Computed values

Q: What does LDA give for a sheet of TiV₂Se₆?
A: The work function is 5.5 eV.

Q: What does r2SCAN give for a (001) slab of Cr₂Fe [No. 69] (film thickness 11.9 Å) (remark: doubtful: the cells may be in different spin or electronic states, so their differences needn't come from the stated change)?
A: The work function is 5.2 eV.

Task: estimate the r2SCAN result for a (110) film of WIr (~8 Å thick, outermost Ir replaced by Pt).
Answer: work function 4.6 eV

Q: What does PBEsol give for a (110) slab of CuIn₃ [No. 11] (film thickness 3.5 Å)?
A: The work function is 4.0 eV.

Task: estimate the r²SCAN+D3(BJ) result for a (010) slab of CuSn₂As₃ [No. 9] (film thickness 6.2 Å) (remark: doubtful).
Answer: work function 4.8 eV

Task: estimate the vdW-DF3-opt2 result for a (101) slab of Nb₄Ru₅Zn [No. 123] (film thickness 12.3 Å).
Answer: work function 4.3 eV

Q: What does r²SCAN+D3(BJ) give for a (010) slab of Ti₃VC₂N₂ [No. 12] (film thickness 4.5 Å)?
A: The work function is 3.7 eV.

Q: What does r²SCAN+rVV10 give for a (101̄1) slab of Ta₇V₆ [No. 166] (film thickness 4.3 Å)?
A: The work function is 4.2 eV.

Task: estimate the r2SCAN result for the (100) surface of BaLaFeO4 [I4mm] (9.4 Å film).
Answer: work function 2.6 eV

Q: What does PBEsol give for a (110) slab of NiO₂F [No. 20] (film thickness 11.9 Å)?
A: The work function is 6.4 eV.

Q: What does r2SCAN give for a (010) slab of Zr₃CoBi [No. 11] (film thickness 7.9 Å)?
A: The work function is 3.6 eV.

Q: What does r2SCAN give for a (100) film of Au₄Cu₅Zn (~13 Å thick, indexed on the ordered crystal's axes, outermost Au replaced by Pt)?
A: The work function is 4.9 eV.

Task: estimate the HISS result for a (001) slab of TaRh₂ [No. 63] (film thickness 3.9 Å).
Answer: work function 4.7 eV

Q: What does r2SCAN give for a (110) slab of La₂Ni₂Au [No. 65] (film thickness 11.3 Å)?
A: The work function is 2.6 eV.

Task: estimate the PBEsol result for a (001) slab of MnAu₂Sn₆ [No. 71] (film thickness 21.4 Å).
Answer: work function 4.5 eV

Q: What does PBEsol give for the (110) surface of MoPt3 [Pmmm] (6.8 Å film)?
A: The work function is 5.4 eV.

Task: estimate the r²SCAN+SOC result for the (11-20) surface of Hf4C2AsSe [P-6m2] (5.1 Å film).
Answer: work function 3.7 eV

Q: What does PBEsol give for a (110) slab of IrIn₃ [No. 62] (film thickness 5.5 Å)?
A: The work function is 4.3 eV.

Q: What does LDA give for an arsenic substitutional on selenium in a sheet of CoSe (1 out of 18)?
A: The work function is 4.5 eV.

Q: What does TM give for a (110) film of MgYAuAg (~7 Å thick)?
A: The work function is 3.5 eV.

Task: estimate the optB88-vdW result for the (10-10) surface of Pd6Ge2Sb [P-62m] (6.2 Å film).
Answer: work function 4.5 eV

Q: What does LDA give for the (110) surface of PdAuIn2 [P4/mmm] (9.4 Å film) (remark: doubtful: the k-mesh, or the interpolation on it, may be too coarse)?
A: The work function is 4.6 eV.

Task: estimate the HSE06 result for a scandium substitutional on tungsten in a sheet of WSe₂ (x_Sc = 14.3%).
Answer: work function 5.5 eV

Task: estimate the LDA result for a (112̄0) slab of AgInSe₂ [No. 166] (film thickness 9.9 Å) (remark: doubtful).
Answer: work function 5.1 eV